Calculations on the (210) cubic BaMoO6RbSc surface [F-43m] with r²SCAN yield a surface energy per unit area of 1.1 J/m2.
Calculations on the (100) surface of Tl9GaTi3O12 [P1] with r²SCAN yield a surface energy per unit area of 0.2 J/m2.
With r²SCAN, we obtain for monoclinic As2Mo9Sb2Ta4 [C2/m] (no spin) a crystallographic density D_x of 11.04 g cm⁻³, a cohesion energy of 5.60 eV per atom and a density of states at the Fermi level of 0.715 per eV per atom.
Calculations on Mn8Sb16O33 [P1] with r²SCAN+U yield a crystallographic density D_x of 5.25 g cm⁻³ and an energy relative to the most stable decomposition products of 31 meV/atom.
With r²SCAN, we obtain for the (152) orthorhombic Hf2Os10Sc5Ta3 surface [Immm] a surface energy per unit area of 2.9 J/m2.
With r²SCAN+U, we obtain for the (100) monoclinic CuMg4O5 surface [C2/m] a surface energy per unit area of 1.2 J/m2.
Calculations on rhombohedral Al3CuHfSc [R-3m] with r²SCAN yield a crystallographic density D_x of 6.09 g cm⁻³, an energy relative to the most stable decomposition products of 1 meV/atom, a cohesion energy of 4.69 eV per atom and a density of states at the Fermi level of 0.58 per eV per atom.
With r²SCAN, we obtain for the (10-11) rhombohedral Pd3Te2 surface [R32] a ΔE_ads of undissociated CH4 at the r²SCAN level of -0.08 eV.
With TASK, we obtain for CaAl2ThO6 [Pmc21] a calculated energy difference ΔE_g between the smallest direct and fundamental band gaps in TASK of 0.02 eV.
Calculations on orthorhombic magnesium germanium nitride with r²SCAN+rVV10 yield a net magnetic moment μ of 0.0 μ_B/atom.
With r²SCAN+rVV10, we obtain for triclinic AlGaGeO5 [P-1] a crystallographic density D_x of 5.17 g cm⁻³ and a cohesion energy of 5.56 eV per atom.
Calculations on the (110) surface of Sc8Ag4Ga3Sn [P4/mmm] with r²SCAN yield a surface energy per unit area of 1.2 J/m2.
With r²SCAN, we obtain for the (001) tetragonal Au4Hf3Sn4 surface [I-42m] (remark: may be polar) a surface energy per unit area of 1.4 J/m2.
Calculations on the (102) tetragonal CaCuFS surface [P4/nmm] with r²SCAN yield a valence band maximum below the vacuum level of 3.7 eV.
Calculations on tetragonal Ge2Ni11Se4 [P4mm] with r²SCAN+rVV10 (remark: the magnetic order is undecided) yield a net magnetic moment μ of 0.0 μ_B/atom.
Calculations on Hf4ZnGa11 [P4mm] with r²SCAN yield a crystallographic density D_x of 9.65 g cm⁻³, an energy relative to the most stable decomposition products of 13 meV/atom, a cohesion energy of 4.04 eV per atom and a density of states at the Fermi level of 0.22 per eV per atom.